{"compound": "Ag₂HgSiSe₄", "space_group": "I4̄", "method": "HSE06, on the structure from r2SCAN, of the electrons alone, at long wavelengths", "Δn (HSE06)": 0.002, "n_HSE06": 2.711}
{"compound": "lithium tungsten oxide Li₂W₂O₇", "space_group": "P1̄", "method": "HSE06, on the structure from r2SCAN, of the electrons alone, at long wavelengths", "Δn (HSE06)": 0.188, "n_HSE06": 1.828}